DFT results

A neutral Ga-site vacancy (V_Ga) (12-fold site) in intermetallic YNi4Ga6 (space group P-6m2) (vs. pure elements, 33 atoms/cell) was studied in BEEF-vdW (remark: doubtful: it includes the strain energy of another functional's geometry), where its formation energy equals 1.57 eV.